Computed values

formula	functional	remark	P Bader charge, charge state -2 [e]
Nb on W's site beside P on S's site in free-standing monolayer 2H-WS2	hybrid DFT (HSE06)	such sites, shapes and spins missed their lab check	-0.65